compound, space group, system, method, remark, result
B1 lanthanum monotelluride, -, "Y_La center, site fraction 1/16", PBE, -, density of states within about 0.4 eV of the Fermi energy 0.735 states/eV per atom
Cu3CdAl8, Cmmm, -, PBEsol, -, density of states within about 0.4 eV of the Fermi energy 0.273 states/eV per atom
ordered Ta0.5Nb0.5, P4/nmm, "Hf_Ta center (next to 4 Nb and 4 Ta), doped with 12.5% hafnium", PBE, -, density of states within about 0.4 eV of the Fermi energy 1.394 states/eV per atom
K2TiWO6, Amm2, "Cl_O center (next to 1 W), site fraction 1/18", r2SCAN, -, density of states within about 0.4 eV of the Fermi energy 0.034 states/eV per atom
Sr2TiNbO6, P4/mmm, -, PBEsol, -, density of states within about 0.4 eV of the Fermi energy 0.208 states/eV per atom
NbWMo2S8, Pmm2, "Va_S^{0} center (next to 2 Mo and 1 Nb), calculated in a cell of 24 atoms", optB88-vdW, -, density of states within about 0.4 eV of the Fermi energy 0.240 states/eV per atom
zirconium carbosulfide MAX phase, -, "H_i^{0} center, calculated in a cell of 32 atoms", r2SCAN, -, density of states within about 0.4 eV of the Fermi energy 0.235 states/eV per atom
ordered PtS0.4Se1.6, P-3m1, "Sb_Se center (site 2 of 4), doped with 12.5% antimony", PBE+D3(BJ), -, density of states within about 0.4 eV of the Fermi energy 0.283 states/eV per atom
ordered Mg0.5Cd0.5Sc2Al, R-3m, "Sc_Al^{0} center, calculated in a cell of 32 atoms", r2SCAN, -, density of states within about 0.4 eV of the Fermi energy 0.815 states/eV per atom
VNbCN, R3m, "B_C center, site fraction 1/7", PBE, -, density of states within about 0.4 eV of the Fermi energy 0.473 states/eV per atom
Co3NiSi8, Pm-3m, "neutral Co vacancy, 24-atom cell", WC, -, density of states within about 0.4 eV of the Fermi energy 0.271 states/eV per atom
BaSrTiNbO6, Pmmm, -, PBE, -, density of states within about 0.4 eV of the Fermi energy 0.222 states/eV per atom; Sr2TiNbO6–Ba2TiNbO6 mixing energy (P4/mmm endmembers as reference) 2.659 meV atom⁻¹
HfPtSi2, Pmn21, "Ge_Si center (next to 3 Hf, 4 Pt and 3 Si), site fraction 1/16", rev-vdW-DF2, -, density of states within about 0.4 eV of the Fermi energy 0.346 states/eV per atom
diamond cubic tin, -, "As_Sn center, site fraction 1/32", LAK, doubtful, density of states within about 0.4 eV of the Fermi energy 0.114 states/eV per atom
1T-HfTe2, P-3m1, "Lu substituting for Hf, 25% Lu", rev-vdW-DF2, -, density of states within about 0.4 eV of the Fermi energy 0.245 states/eV per atom
SrIr2, I41/amd, "La_Sr center, biaxial ε_∥ = -1% on (001), 25% La", PBE, -, density of states within about 0.4 eV of the Fermi energy 0.865 states/eV per atom